Calculated properties

Task: estimate the GGA-PBE result for a neutral Se vacancy (VSe) (next to 2 Ta and 1 Zr) in a sheet of HfZrTaSe6 (27 atoms per supercell).
Answer: average DOS within approximately ±0.4 eV of the Fermi level 0.337 states/eV per atom

Task: estimate the GGA-PBE result for SrPbZrNbO6 (space group P2/m).
Answer: computed band gap Eg 0.00 eV

Q: What does GGA-PBEsol give for a Ta-on-Nb substitution (TaNb) (site 2 of 3) in WNb3 (space group Pmmm) (-0.8% biaxial strain in the (100) plane (cubic {110}), 1 in 24 substituted)?
A: The lattice parameter a is 3.211 angstrom, the b-axis lattice constant is 4.538 angstrom, the c-axis lattice parameter is 4.625 angstrom, the average distance from the impurity site to the 8 nearest atoms is 2.804 angstrom and the ΔV/V (per-atom volumes) is 0.037 %.

Task: estimate the r2SCAN meta-GGA result for the (10-10) surface of Sc2InN3 (space group P-3m1) (11.1 Å film).
Answer: E_vac − E_VBM 3.74 eV